gaseous IrMeF, name: fluoro(methyl)iridium by B2GP-PLYP-D3(BJ)//ωB97X-D3(BJ) (remark: a ground state's spin is unsure) => quartet–doublet electronic energy gap (E_Q − E_D) 0.21 eV